Hg₂MgO₃ (Cmc2₁); GGA-PBE; mass density: 8.108 g/cc; nearest-neighbor distance averaged over all atoms: 2.089 angstrom; lattice constant a: 3.516 angstrom; lattice parameter b: 18.92 angstrom; unit-cell edge length c: 5.830 angstrom; mean distance d_avg of the 4 nearest atoms from the Hg site: 2.299 angstrom
NbVO₄ (Cmmm), (010)-plane biaxial strain: +1%; vdW-DF-cx; density of states within about 0.2 eV of the Fermi energy: 0.580 states/eV per atom; spin polarisation near the Fermi level: 83.20 %; maximum spin magnetic moment on a single atom: 1.500 Bohr magnetons
Zn₂MgO₃ (R3), (0001)-plane biaxial strain: +2.4%; MACE-MPA-0 (machine-learned potential); cell volume per atom: 12.6 Å3/atom
Sn₂NiCo (P4/mmm); PET-OMat-S (machine-learned potential) (remark: without LO-TO splitting); highest-frequency Γ mode without LO–TO splitting: 168 cm⁻¹
In2PAs (P3m1), -0.5% uniaxial strain along [0001]; GGA-PBEsol; mean transverse strain ε_trans: 0.113 %
GaPt₂ (P6̄2m); PET-OMat-S (machine-learned potential); second-order elastic constant C44: 55.28 GPa; ν (Hill average): 0.416; isotropic aggregate V_P: 3.801 km/s; shear sound speed (polycrystalline): 1.438 km/s; Debye temperature (elastic): 195.9 K
ordered Ga₀.₅Al₀.₅N (P3m1); revPBE; cell volume per atom: 11.6 Å3/atom
ordered Si₀.₅Sn₀.₅ (C2/c), (001)-plane biaxial strain: +1%; r²SCAN; E_strained − E_unstrained: 1.869 meV per atom; mean in-plane stress σ_∥ (positive = tensile): 1.097 GPa